DFT results

Calculations on NbScO4 (C2/m, no. 12) with PBEsol yield a bulk modulus of 165 GPa.
With HSE06, we obtain for Ni3Ta4 (P6/mmm, no. 191) a bulk modulus of 227 GPa.
Calculations on Ca3As2P (P-62m) with PBEsol yield a bulk modulus of 53 GPa.
Calculations on Sn2BaRb2Te4 (C2/m, no. 12) with PBEsol yield a bulk modulus of 18 GPa.
Calculations on IrKO2 (P63/mmc, no. 194) with PET-OMAD-S (machine-learned potential) yield a bulk modulus of 129 GPa.
With PBEsol, we obtain for Al2MgSe4 (Fd-3m, no. 227) a bulk modulus of 67 GPa.
With EAM (force field), we obtain for Ni4Pt3Co (P4/mmm, no. 123) a bulk modulus of 194 GPa.
With HSE06, we obtain for ZnTiZr (I4mm, no. 107) a bulk modulus of 111 GPa.
Calculations on ScPd2InGa2 (P-3m1) with PBEsol yield a bulk modulus of 109 GPa.
Calculations on IrKCs2H6 (Fm-3m, no. 225) with LDA yield a bulk modulus of 29 GPa.
With PET-MAD-S 1.6+D3(BJ) (machine-learned potential), we obtain for Au3NbTe4 (P-43m) a bulk modulus of 38 GPa.
Calculations on AuSr2P (R3m, no. 160) with PET-MAD-S 1.6 (machine-learned potential) yield a bulk modulus of 40 GPa.
With PET-OMAD-S+D3(BJ) (machine-learned potential), we obtain for Ca2AsPS6 (R3, no. 146) a bulk modulus of 31 GPa.
Calculations on HgBeS2 (I-42d, no. 122) with PBEsol yield a bulk modulus of 77 GPa.
Calculations on AlSc3Mg2O8 (R-3m, no. 166) with PBEsol yield a bulk modulus of 159 GPa.
With PBEsol, we obtain for MgZn4O5 (R-3m) a bulk modulus of 181 GPa.